Calculated properties

Compound & System & Theory & Remark & Bader effective charge of fluorine in the ground state [e] & q_Bader(F) with the core hole (hole charge included) [e] & Bader electron gain ΔN of the adsorbate in response to core ionization (overestimates the transferred charge) \\
\hline
fluorinated m-HfO2(001) with 7.6 bridging F/nm² & F atom (bonded to 3 Hf of the surface) of reacted F2 (split into 2 × F (on Hf)), adsorbed at a surface density of 0.95 × 10¹⁴ per cm² & r2SCAN on r2SCAN+rVV10 geometries & one of several forms of this termination; the surface is metastable, as it has a lower form; other products may be lower & -0.78 & -0.06 & 0.26 \\